DFT results

rhombohedral SnGeO3 [R-3] | r2SCAN | largest principal effective mass of holes 0.69 m_e | valence-band DOS effective mass 0.57 m_e | energy separation between the highest and second-highest valence bands at the VBM k-point 2.33 eV | minimum splitting between the top two valence bands near the VBM 2.15 eV | average in-plane hole effective mass 0.69 m_e
hexagonal SrInSn [P63mc] | PBE | charge-current spin polarization Pj (majority spin positive) 0.0 %